DFT results

With DFT (PBEsol), we obtain for Zn on Si's site in 4H-SiC (P63mc) (4H polytype, hexagonal (h) Si site, neutral, 2 unpaired electrons) (remark: rough, as its electronic state depends on the k-points) a distance from Zn to C (the nearest C) of 2.01 Å, a distance from Zn to C (the 2nd nearest C) of 2.02 Å, a distance from Zn to C (the 3rd nearest C) of 2.04 Å and a distance from Zn to C (the 4th nearest C) of 2.05 Å.